With PBE, we obtain for Rh2WTi in P4/mmm ((001) biaxial strain, ε∥ = +1.6%, ε⊥ = 0) an average DOS within approximately ±0.2 eV of the Fermi level of 0.922 states/eV per atom, a mean carrier speed at the Fermi energy of 3.639 10⁵ m/s, an E_strain of 12.30 meV/atom and a direction-averaged in-plane stress σip (positive for tension) of 7.897 GPa.
Experimentally, HfO2 (phase not stated) has a smallest direct gap of 5.9 eV. Calculations on rutile HfO2 in P42/mnm with HSE03 yield a calculated Eg^dir of 5.279 eV.
Calculations on Li4TeO5 in P-1 (-4.5% biaxial strain in the (010) plane) with PBEsol yield a calculated band gap Eg of 3.0 eV.
With rigid-ion Morse (force field), we obtain for Sn2TiSi3O12 in P2 ((100) biaxial strain, ε∥ = +2%, ε⊥ = 0) an E_strain of 1.763 meV/atom and a direction-averaged in-plane stress σip (positive for tension) of 0.847 GPa.
With PBE, we obtain for V3Bi3N8 in Pm (uniaxial [100] strain of +2.4%) an a of 8.223 angstrom, a lattice constant b of 3.317 angstrom, a unit-cell edge length c of 9.161 angstrom, a theoretical density of 5.962 g cm⁻³, a nearest-neighbor distance averaged over all atoms of 1.919 angstrom and a shortest Bi–neighbor distance in the first coordination shell of 2.194 angstrom.
Calculations on W3NbS7Se in Pm (uniaxial [010] strain of +0.75%) with PBE+D3(BJ) (remark: doubtful) yield an average DOS within approximately ±0.4 eV of the Fermi level of 0.232 states/eV per atom.
With MACE-MPA-0 (machine-learned potential), we obtain for a 2D sheet of TiWTe4 a formation enthalpy of -0.3 eV atom⁻¹.
With PBEsol, we obtain for MnCrO4 in Cmmm an average DOS within approximately ±0.2 eV of the Fermi level of 0.351 states/eV per atom, a spin polarization near the Fermi level of -68.04 % and a largest on-site spin moment of 2.403 μB.
With PBE, we obtain for Pb2Mg2Ba in P4/nmm (remark: doubtful) an average DOS within approximately ±0.2 eV of the Fermi level of 0.234 states/eV per atom.
With PBE, we obtain for Ta2NbV2C5 in Immm an a of 3.095 angstrom, a lattice constant b of 4.383 angstrom, a unit-cell edge length c of 15.44 angstrom, a theoretical density of 9.780 g cm⁻³, a nearest-neighbor distance averaged over all atoms of 2.169 angstrom and a shortest V–neighbor distance in the first coordination shell of 2.151 angstrom.
Calculations on TiZrHf2O8 in P-42m (+2.4% biaxial strain parallel to (001)) with PBEsol (remark: doubtful) yield a conduction-band effective mass of 2.55 m_0.
With LDA, we obtain for InB2N3 in Fmm2 a calculated band gap Eg of 1.9 eV.